1. Ti4AsPN2 in P-6m2, no. 187: r2SCAN dNN(Ti–N) 2.13 Å, dNN(Ti–P) 2.49 Å, dNN(Ti–As) 2.59 Å